Computed values

r²SCAN run on La₂MnIrN₄ (P4/mmm) finished: maximum local magnetic moment = 2.90 μB, saturation magnetisation μ_0M_s = 0.00 T, absolute DOS spin polarization at EF = 0.00 %, energy advantage of parallel spin alignment over the best alternative arrangement = -209 meV per magnetic atom
r2SCAN+U run on Ba2Sr6Ti5Re3O24 (Cmm2) (remark: the magnetic order is undecided) finished: maximum local magnetic moment = 1.18 μB, saturation magnetisation μ_0M_s = 0.07 T, absolute DOS spin polarization at EF = 22 %, energy advantage of parallel spin alignment over the best alternative arrangement = -126 meV per magnetic atom
r²SCAN run on CuGa₃O₆ (P2/c) finished: maximum local magnetic moment = 0.88 μB, saturation magnetisation μ_0M_s = 0.00 T, energy advantage of parallel spin alignment over the best alternative arrangement = -104 meV per magnetic atom
r2SCAN+U run on V7O12 (R3c) finished: maximum local magnetic moment = 1.49 μB, saturation magnetisation μ_0M_s = 0.64 T, energy advantage of parallel spin alignment over the best alternative arrangement = 6 meV per magnetic atom
r²SCAN run on VFeSi (Pnma) finished: maximum local magnetic moment = 2.28 μB, saturation magnetisation μ_0M_s = 0.00 T, absolute DOS spin polarization at EF = 0.00 %, energy advantage of parallel spin alignment over the best alternative arrangement = -34 meV per magnetic atom
r²SCAN run on CoPdS₂ (C2) finished: maximum local magnetic moment = 2.06 μB, saturation magnetisation μ_0M_s = 0.00 T, absolute DOS spin polarization at EF = 0.00 %, energy advantage of parallel spin alignment over the best alternative arrangement = -83.9 meV per magnetic atom
r²SCAN run on CdFe₂Te₄ (Pc) finished: maximum local magnetic moment = 3.43 μB, saturation magnetisation μ_0M_s = 0.00 T, energy advantage of parallel spin alignment over the best alternative arrangement = -398 meV per magnetic atom
r²SCAN run on Hf₄MnAlB₄ (P6̄m2) (remark: the magnetic order is undecided) finished: maximum local magnetic moment = 3.97 μB, saturation magnetisation μ_0M_s = 0.00 T, absolute DOS spin polarization at EF = 0.00 %, energy advantage of parallel spin alignment over the best alternative arrangement = -1 meV per magnetic atom
r2SCAN+U+rVV10 run on MnGeTeO₆ (P312) finished: maximum local magnetic moment = 4.33 μB, saturation magnetisation μ_0M_s = 0.00 T, energy advantage of parallel spin alignment over the best alternative arrangement = -5 meV per magnetic atom
r²SCAN run on Bi₃Os₃O₁₁ (Pn3̄) (remark: the magnetic order is undecided) finished: maximum local magnetic moment = 0.47 μB, saturation magnetisation μ_0M_s = 0.04 T, absolute DOS spin polarization at EF = 27 %, energy advantage of parallel spin alignment over the best alternative arrangement = -9 meV per magnetic atom
r2SCAN+rVV10 run on TiV₂S₇ (P2₁/m) (remark: the magnetic order is undecided) finished: maximum local magnetic moment = 1.05 μB, saturation magnetisation μ_0M_s = 0.13 T, absolute DOS spin polarization at EF = 72 %, energy advantage of parallel spin alignment over the best alternative arrangement = 0.0 meV per magnetic atom
r²SCAN run on Gd₂MgO₄ (P3̄m1) finished: maximum local magnetic moment = 6.83 μB, saturation magnetisation μ_0M_s = 0.00 T, energy advantage of parallel spin alignment over the best alternative arrangement = -5 meV per magnetic atom
r²SCAN run on Ba₃B₂ (Cmcm) (remark: the magnetic order is undecided) finished: maximum local magnetic moment = 0.01 μB, saturation magnetisation μ_0M_s = 0.01 T, absolute DOS spin polarization at EF = 33 %
r²SCAN run on CrGa₄Ge (P4/mmm) finished: maximum local magnetic moment = 2.40 μB, saturation magnetisation μ_0M_s = 0.00 T, absolute DOS spin polarization at EF = 0.00 %, energy advantage of parallel spin alignment over the best alternative arrangement = -109 meV per magnetic atom
r2SCAN+U run on Cu6HfO8 (Fm-3m) finished: maximum local magnetic moment = 0.62 μB, saturation magnetisation μ_0M_s = 0.00 T, energy advantage of parallel spin alignment over the best alternative arrangement = -52 meV per magnetic atom
r2SCAN+rVV10 run on YBiCo₂Se₅ (P2₁/m) finished: maximum local magnetic moment = 1.92 μB, saturation magnetisation μ_0M_s = 0.00 T, absolute DOS spin polarization at EF = 0.00 %
r²SCAN run on Ti₄Ru₃Cu₃ (P2₁/m) (remark: the magnetic order is undecided) finished: maximum local magnetic moment = 0.46 μB, saturation magnetisation μ_0M_s = 0.01 T, absolute DOS spin polarization at EF = 1 %, energy advantage of parallel spin alignment over the best alternative arrangement = 3 meV per magnetic atom
r2SCAN+rVV10 run on AlVSeS₃ (P1) (remark: the magnetic order is undecided) finished: maximum local magnetic moment = 2.29 μB, saturation magnetisation μ_0M_s = 0.02 T
r²SCAN run on NdCoSi (I4₁md) (remark: 4f moments left out) finished: maximum local magnetic moment = 1.24 μB, saturation magnetisation μ_0M_s = 0.00 T, absolute DOS spin polarization at EF = 0.00 %, energy advantage of parallel spin alignment over the best alternative arrangement = -11 meV per magnetic atom
r2SCAN+U run on CrNbVO6 (P-421m) finished: maximum local magnetic moment = 2.41 μB, saturation magnetisation μ_0M_s = 0.49 T, energy advantage of parallel spin alignment over the best alternative arrangement = 6 meV per magnetic atom
r2SCAN+U run on Zr₂VO₅ (Cc) finished: maximum local magnetic moment = 2.15 μB, saturation magnetisation μ_0M_s = 0.00 T, energy advantage of parallel spin alignment over the best alternative arrangement = -20 meV per magnetic atom
r²SCAN run on CrFeNi₂ (I4/mmm) (remark: the magnetic order is undecided) finished: maximum local magnetic moment = 3.01 μB, saturation magnetisation μ_0M_s = 0.00 T, absolute DOS spin polarization at EF = 0.00 %, energy advantage of parallel spin alignment over the best alternative arrangement = -245 meV per magnetic atom
r2SCAN+U run on Ni₂IrO₅ (P2₁/c) (remark: the magnetic order is undecided) finished: maximum local magnetic moment = 1.32 μB, saturation magnetisation μ_0M_s = 0.00 T, absolute DOS spin polarization at EF = 0.00 %, energy advantage of parallel spin alignment over the best alternative arrangement = -2 meV per magnetic atom
r²SCAN run on Y2HfSi (Cm) finished: maximum local magnetic moment = 0.36 μB, saturation magnetisation μ_0M_s = 0.00 T, absolute DOS spin polarization at EF = 0.00 %
r2SCAN+rVV10 run on CrRuTe₃ (Pmn2₁) (remark: the magnetic order is undecided) finished: maximum local magnetic moment = 3.78 μB, saturation magnetisation μ_0M_s = 0.40 T, absolute DOS spin polarization at EF = 72 %, energy advantage of parallel spin alignment over the best alternative arrangement = 0.0 meV per magnetic atom
r²SCAN run on TlCrTe₂ (P3̄m1) (remark: the magnetic order is undecided) finished: maximum local magnetic moment = 3.26 μB, saturation magnetisation μ_0M_s = 0.30 T, absolute DOS spin polarization at EF = 72 %, energy advantage of parallel spin alignment over the best alternative arrangement = 0.0 meV per magnetic atom
r²SCAN run on Mn₄RuIr₂Ga (I4̄m2) finished: maximum local magnetic moment = 3.64 μB, saturation magnetisation μ_0M_s = 0.00 T, absolute DOS spin polarization at EF = 0.00 %, energy advantage of parallel spin alignment over the best alternative arrangement = -216 meV per magnetic atom
HSE run on CuO (Cccm) finished: maximum local magnetic moment = 0.70 μB, saturation magnetisation μ_0M_s = 0.00 T, energy advantage of parallel spin alignment over the best alternative arrangement = -40 meV per magnetic atom; vs measured: CuO (C2/c): ordered moment = 0.65 μB (for Cu)
r2SCAN+U run on SrFe₂SiO₅ (P6₃) finished: maximum local magnetic moment = 3.32 μB, saturation magnetisation μ_0M_s = 0.00 T, energy advantage of parallel spin alignment over the best alternative arrangement = -46 meV per magnetic atom
r²SCAN run on Y2NiRh3Ge4 (P-4m2) (remark: the magnetic order is undecided) finished: maximum local magnetic moment = 0.52 μB, saturation magnetisation μ_0M_s = 0.07 T, absolute DOS spin polarization at EF = 10 %, energy advantage of parallel spin alignment over the best alternative arrangement = 2 meV per magnetic atom
r2SCAN+U run on MnTiO(PO₄) (C2/c) finished: maximum local magnetic moment = 4.23 μB, saturation magnetisation μ_0M_s = 0.00 T, energy advantage of parallel spin alignment over the best alternative arrangement = -92 meV per magnetic atom
r²SCAN run on Ca₃LaMnBi₅ (Pmm2) finished: maximum local magnetic moment = 4.28 μB, saturation magnetisation μ_0M_s = 0.01 T, absolute DOS spin polarization at EF = 16 %, energy advantage of parallel spin alignment over the best alternative arrangement = -221 meV per magnetic atom